Crystal & Space group & System & Functional & Remark & Result \\
\hline
monoclinic hafnium(IV) oxide & - & interstitial Cu atom adjacent to Sn at the Hf position, charge +2, spin 1/2, about C1 symmetry, nucleus: O with 1 Cu at 1.91 Å, 2 Hf at 2.15 to 2.21 Å and 1 Sn at 2.17 Å, 1.91 Å from the atom with the most spin & PBEsol on HSE06 geometries & the sign means little, as η is near 1 & ¹⁷O quadrupolar coupling constant C_Q -3.28 MHz \\
NbN (niobium(III) nitride) & P-6m2 & Pt diffusing by the vacancy mechanism, replacing nitrogen, with a nitrogen-site vacancy as its partner & optB86b-vdW on r2SCAN geometries & the same calculation in r2SCAN missed its lab check & extrinsic diffusion activation energy (fixed vacancy concentration) 2.65 eV \\
interstitial H in amorphous In2O3 (in cells of 150 atoms) & - & number of atoms: 150, sample index: 5 & DD-PBE0 + transition-state theory with r2SCAN prefactors & a learned potential made the glass; the activation energy is too high, to judge by measurements on In-Ga-Zn oxides & activation energy of the defect's diffusivity at charge +1, 100 to 400 °C 1.19 eV; log10 of the diffusion pre-exponential factor D_0 in cm²/s, charge state +1, 100 to 400 °C -0.7 \\
amorphous Al2O3 (7.2 F nm⁻²) & - & ligand transfer F* + CCl4 → Cl* + CFCl3, which hands Cl to a top Al atom (originally bonded to 2 O and 2 F), periodic surface cell, 1.11 nm² in area & HSE06-D3(BJ)//r2SCAN+rVV10 & r2SCAN+rVV10 missed its lab check on barriers; a higher saddle may lie on the way; a lower path may exist; one patch of a glass that a learned potential made; the saddle may be that of another motion; the surface is metastable, as it has a lower form & E_a from the adsorbed state 1.44 eV; energy of the transition state relative to the isolated reactants 0.78 eV; E_TS − E_products(ads) 1.31 eV; max_(i<j) (E_j − E_i) along the reaction path, including desorption 1.44 eV \\
amorphous In-Zn-O with In:Zn = 1:3 & - & Zn atom (bonded to 4 O; to 3 O without the defect; 2.40 Å from the defect) at interstitial H (charge -1; as a hydroxyl; nearest metals Zn at 2.3 Å, Zn at 2.4 Å, Zn at 2.4 Å, In at 2.7 Å and Zn at 2.8 Å) & r²SCAN & such values missed their lab check; a learned potential made the glass; it may ionize in a larger cell; metals trap two of the electrons, and in HSE06 such forms are almost never as stable as charge +1; includes a lasting rearrangement of the glass & nuclear quadrupole coupling constant C_Q of ⁶⁷Zn 29.9 MHz; asymmetry parameter of the nuclear quadrupole interaction 0.56 \\
beta-trisilicon tetranitride & - & Mg at the Si position adjacent to Ge at the Si position, charge -1, Cs symmetry, local vibrational mode: the highest of 2, mostly of atoms other than the defect's Mg & HSE06 at r2SCAN's lattice & - & vibrational frequency in the harmonic approximation 1224 cm-1 \\
a layer of atomic H on the Ru(10-11) surface & - & 15.1 H atoms/nm² & BEEF-vdW on rescaled rev-vdW-DF2 geometries & the same calculation in rev-vdW-DF2 missed its lab check on pure metals & average H binding energy per atom relative to gas-phase ½ H2, negative when exothermic -0.34 eV \\
monoclinic zirconium(IV) oxide & P21/c & Ag at the Zr position, charge +2, spin 1/2, about C1 symmetry, nucleus: O with 3 Zr at 2.07 to 2.13 Å, 2.67 Å from the atom with the most spin & PBEsol on HSE06 geometries & a lower, rearranged state exists; the sign means little, as η is near 1 & ¹⁷O quadrupolar coupling constant C_Q -1.15 MHz \\
amorphous In-Zn oxide (In:Zn = 2:1) & - & O atom (bonded to 3 In and 1 Zn; 3.80 Å from the defect) at an O vacancy with one H 2.5 Å away (charge -1; as H on metal; the missing O was bonded to 4 In; the metals nearest to the vacant site are In at 1.6 Å, In at 1.9 Å, In at 2.4 Å, In at 2.6 Å and Zn at 3.6 Å) & r²SCAN & not checked against measurements; a learned potential made the glass; it may ionize in a larger cell; metals trap two of the electrons, and in HSE06 such forms are almost never as stable as charge +1; without the cell's charged background, about 0.2 eV higher per unit of positive charge; with the core hole its sign may differ & O 1s binding energy shift in the initial-state approximation, relative to the O mean in the pristine film 0.38 eV; initial-state chemical shift of the O 1s XPS binding energy from the same atom's defect-free value -0.12 eV \\
ZB gallium monoarsenide & - & vacant Ga site adjacent to Si at the Ga position, charge -1, spin 1/2, about C1 symmetry, nucleus: As with 4 Ga at 2.46 to 2.50 Å, 4.08 Å from the atom with the most spin & PBEsol on HSE06 geometries & the isotropic part lacks core polarization; in a test radical the isotropic part was over 25% off the all-electron value & ⁷⁵As isotropic hfcc 18.6 MHz; axial hyperfine interaction parameter b for ⁷⁵As (where A∥ = a + 2b) 16.0 MHz \\
amorphous Ga-Zn-O with Ga:Zn = 5:1 & - & Zn atom (bonded to 4 O at 1.94 to 2.02 Å), non-defective cell, melt-quench realization 3 & r²SCAN & such values missed their lab check; a learned potential made the glass & nuclear quadrupole coupling constant C_Q of ⁶⁷Zn 31.8 MHz; asymmetry parameter of the nuclear quadrupole interaction 0.30 \\
tetragonal polymorph of Hf0.5Zr0.5O2 (P42/nmc) with 6.25% of its cation sites taken by Al and 6.25% by Ta & - & film constrained in plane to the (001) net of the polar phase, biaxially strained by 0%, own lowest-energy orientation, alloy modeled by one Hf14Zr14Al2Ta2O64 SQS & r2SCAN+rVV10 & the tetragonal cell is distorted, and is tetragonal only on average & volumetric mass density 8.173 g/cm³; ω_eff of the polar phonons 241 cm-1 \\